## La2Ir2Ga [C2/c]
r²SCAN results
remark: metallic, and in good metals electrons carry most of the heat
K/G: 4.10
longitudinal acoustic velocity: 3.57 km s⁻¹
transverse speed of sound: 1.53 km s⁻¹
mean acoustic wave velocity: 1.73 km s⁻¹
θD: 183 K
minimal lattice thermal conductivity (k_min): 0.47 W/(m K)

## Sc3Zr2In4 [C2/m]
r²SCAN results
remark: metallic, and in good metals electrons carry most of the heat
K/G: 2.39
longitudinal acoustic velocity: 4.45 km s⁻¹
transverse speed of sound: 2.31 km s⁻¹
mean acoustic wave velocity: 2.58 km s⁻¹
θD: 272 K
minimal lattice thermal conductivity (k_min): 0.63 W/(m K)

## quadruple perovskite AgCu3V4O12
r²SCAN results
K/G: 2.11
longitudinal acoustic velocity: 8.08 km s⁻¹
transverse speed of sound: 4.36 km s⁻¹
mean acoustic wave velocity: 4.86 km s⁻¹
θD: 683 K
minimal lattice thermal conductivity (k_min): 2.1 W/(m K)

## CaAg6Al6 [Immm]
r²SCAN results
remark: metallic, and in good metals electrons carry most of the heat
K/G: 2.23
longitudinal acoustic velocity: 4.82 km s⁻¹
transverse speed of sound: 2.55 km s⁻¹
mean acoustic wave velocity: 2.85 km s⁻¹
θD: 327 K
minimal lattice thermal conductivity (k_min): 0.82 W/(m K)

## Pd8Si2As [C2/m]
r²SCAN results
remark: metallic, and in good metals electrons carry most of the heat
K/G: 4.14
longitudinal acoustic velocity: 4.72 km s⁻¹
transverse speed of sound: 2.02 km s⁻¹
mean acoustic wave velocity: 2.28 km s⁻¹
θD: 277 K
minimal lattice thermal conductivity (k_min): 0.81 W/(m K)

## MnAgZn2 [P4/mmm]
r²SCAN results
remark: metallic, and in good metals electrons carry most of the heat
K/G: 2.62
longitudinal acoustic velocity: 4.32 km s⁻¹
transverse speed of sound: 2.17 km s⁻¹
mean acoustic wave velocity: 2.44 km s⁻¹
θD: 294 K
minimal lattice thermal conductivity (k_min): 0.79 W/(m K)

## SrYMg2Au4 [R-3m]
r²SCAN results
remark: metallic, and in good metals electrons carry most of the heat
K/G: 2.44
longitudinal acoustic velocity: 3.20 km s⁻¹
transverse speed of sound: 1.65 km s⁻¹
mean acoustic wave velocity: 1.84 km s⁻¹
θD: 194 K
minimal lattice thermal conductivity (k_min): 0.45 W/(m K)

## Ba3Ag2In [Cmmm]
r²SCAN results
remark: metallic, and in good metals electrons carry most of the heat
K/G: 1.81
longitudinal acoustic velocity: 2.73 km s⁻¹
transverse speed of sound: 1.54 km s⁻¹
mean acoustic wave velocity: 1.72 km s⁻¹
θD: 155 K
minimal lattice thermal conductivity (k_min): 0.30 W/(m K)